SrRuAl11 (C2/m, no. 12) was studied in DFT (r2SCAN), where its electrons per atom (filled shells, Ru 4d) equals 7.7, its band centre from the Fermi level (filled shells, Ru 4d) equals -2.86 eV, its electrons per atom (filled shells, Al 3p) equals 2.1 and its band centre from the Fermi level (filled shells, Al 3p) equals -4.15 eV.
Mg2Ag2In (C2/c, no. 15) was studied in DFT (r2SCAN), where its nearest neighbours (Ag–Ag) equals 2.84 Å, its nearest neighbours (Ag–In) equals 2.90 Å and its nearest neighbours (Mg–Ag) equals 2.92 Å.
Within DFT (r2SCAN), TlSeO4 (R-3, no. 148) is found to have an electron mass (in the ab plane) of 0.70 m_e and an electron mass (along c) of 0.95 m_e.
Cu3NbSe2S2 (Cmm2) was studied in DFT (r2SCAN), where its elastic constant (C11) equals 82.4 GPa, its elastic constant (C12) equals 32.3 GPa, its elastic constant (C13) equals 15.9 GPa, its elastic constant (C22) equals 71.1 GPa, its elastic constant (C23) equals 15.5 GPa and its elastic constant (C33) equals 90.7 GPa.